Simulation summary

LAK on r²SCAN geometries gives an In atom (neighbours O at 2.09, 2.11, 2.17, 2.19 and 2.24 Å; nearest metal Ga at 2.93 Å; 2.75 Å from the defect) at interstitial H (charge 0; as H on metal; nearest metals Zn at 1.7 Å, Ga at 2.4 Å, In at 2.7 Å, Zn at 2.8 Å and Ga at 2.9 Å) in amorphous InGaZnO4 (remark: a learned potential made the glass; the structure isn't a minimum in HSE06; the isotropic part lacks core polarization; this form is never the stable one in HSE06) an isotropic hyperfine constant A_iso of ¹¹⁵In of -54.9 MHz, a ¹¹⁵In hyperfine coupling tensor principal component (smallest in magnitude) of -53.0 MHz, a principal ¹¹⁵In hyperfine coupling constant of intermediate magnitude of -54.0 MHz and a largest-magnitude principal value of the ¹¹⁵In hyperfine tensor of -57.7 MHz.